| crystal | symmetry | system | theory | frequency at which the normalised accumulated lattice thermal conductivity for 100 nm crystallites reaches 50% [cm⁻¹] | frequency at which the normalised accumulated lattice thermal conductivity for 100 nm crystallites reaches 90% [cm⁻¹] |
|---|---|---|---|---|---|
| orthorhombic ZnFeRhO4 | Imma | T/K = 600 | r2SCAN+U | 86 | 238 |
| orthorhombic CuCrSnS4 | Imma | T/K = 300 | DFT (r2SCAN) | 60 | 156 |
| orthorhombic InP4N7 | Pmn21 | T/K = 300 | DFT (r2SCAN) | 247 | 463 |
| Ba2RhNbO6 | P63/mmc | at 600 K | DFT (r2SCAN) | 66 | 290 |
| CaAu2F8 | P4/mcc | at 300 K | DFT (r2SCAN) | 38 | 216 |
| orthorhombic SrTeO4 | Pbcn | T/K = 300 | DFT (r2SCAN) | 62 | 273 |
| half-Heusler NbFeSb | - | T/K = 600 | DFT (r2SCAN) | 123 | 212 |
| alpha-Na2S2 | - | T/K = 300 | DFT (r2SCAN) | 75 | 152 |
| CaTiSiO5 | C2/c | at 300 K | DFT (r2SCAN) | 149 | 496 |
| monoclinic Na2Sb4O7 | C2/c | T/K = 300 | DFT (r2SCAN) | 38 | 227 |
| hexagonal Ba5(AsO4)3Cl | P63/m | T/K = 300 | DFT (r2SCAN) | 36 | 117 |
| monoclinic Li2In2SiS6 | Cc | T/K = 300 | DFT (r2SCAN) | 39 | 92 |